Computed values

rev-vdW-DF2 run on reaction Al(CH3)(Cp)* → Al(Cp)* + CH3* on Al-terminated θ-CuAl2(001) (remark: this method puts whole depositions too far uphill; a bond is so stretched that an adsorbate may be little more than its pieces) finished: ΔE_rxn (species adsorbed separately) = 0.00 eV
rev-vdW-DF2 run on Ru(hfac) adsorbed on Ru(0001), hfac: hexafluoroacetylacetonate (remark: this method missed its lab check) finished: formation energy referenced to solid Ru and gas-phase H2O, CH4, HF and H2 = 9.12 eV
r²SCAN run on a-InGaZnO4, O atom (bonded to 2 In and 2 Zn; 3.18 Å from the defect) at an O vacancy (charge +2; the missing O was bonded to 1 Ga and 3 Zn; nearest metals Zn at 2.1 Å, Zn at 2.1 Å, Ga at 2.1 Å, Zn at 2.3 Å and Ga at 3.1 Å) (remark: such values missed their lab check; a learned potential made the glass) finished: ¹⁷O C_Q = -1.18 MHz, asymmetry parameter η of the electric field gradient tensor = 0.84
r2SCAN+rVV10 run on free-standing (001) slab of tetragonal (P42/nmc) Hf0.5Zr0.5O2 with 6 cation layers, indexed on a 3.6 × 3.6 × 5.2 Å cell, Hf and Zr in alternate planes, at +3% biaxial strain, bare, held to its symmetry (remark: not checked against measurements; keeps its phase only while its symmetry is held) finished: interlayer spacing between cation layers 1 and 2 (numbered from the surface, averaged over both faces) = 2.626 Å, interlayer spacing between cation layers 2 and 3 (numbered from the surface, averaged over both faces) = 2.611 Å, interlayer spacing between cation layers 3 and 4 (numbered from the surface, averaged over both faces) = 2.576 Å
r2SCAN+rVV10 run on Br2/RuAl(110) adsorption system with a bare substrate, coverage 1.00 per nm², reacted: split into 2 × Br (on Ru), 1 Br-Br bond opened finished: closest bonding distance of adsorbate Br to surface Ru = 2.54 Å
r²SCAN run on amorphous indium gallium zinc oxide with an atomic ratio of In:Ga:Zn = 5:1:6, O atom (bonded to 1 In and 3 Zn at 1.93 to 2.19 Å), defect-free, quenched sample 1 (remark: such values missed their lab check; a learned potential made the glass) finished: ¹⁷O C_Q = -2.42 MHz, asymmetry parameter η of the electric field gradient tensor = 0.57
PBE0-D3(BJ)//ωB97X-D3(BJ) run on MoF6···N2H4 precursor complex on the gas-phase protolysis pathway to Mo(NH2NH)F5 + HF, singlet (remark: not checked against measurements) finished: relative enthalpy ΔH at 298 K (isolated reactants taken as zero) = -79.0 kJ mol⁻¹
B2GP-PLYP-D3(BJ)//ωB97X-D3(BJ) run on Cl⁻ formation from gaseous HfFCl2 by electron-induced ion-pair dissociation, leaving HfFCl⁺ (remark: not checked against measurements) finished: 0 K thermochemical threshold energy = 9.23 eV